First-principles data

compound  space group  case  functional  remark  magnetic moment [μB/atom]  measured
Au14 Ca6 Ge7 Ni1  Pm  -  PBE  -  0.00  -
Li2 O2 V1  C2/m  -  PBEsol  -  0.00  -
Ca2Fe2OS2F2  I4/mmm  on the lattice of Sr2Fe2OS2F2  PBEsol  doubtful  0.81  -
V6Ru16AsP6  Fm-3m  -  PBE  -  0.00  -
VNiSi  F-43m  -  WC  -  0.29  -
Cr1 O2 Pd1  C2/m  -  PBE  -  0.00  -
NiCoAl  F-43m  -2.25% biaxial strain in the (001) plane  PBEsol  -  0.36  -
Fe1 La1 O3  R3m  -  PBE  -  0.00  Fe1 La1 O3 (orthorhombic perovskite, Pnma): saturation moment per atom 0.0088 μB (single crystal, in a saturating field, weak ferromagnetic moment of canted antiferromagnet, bulk)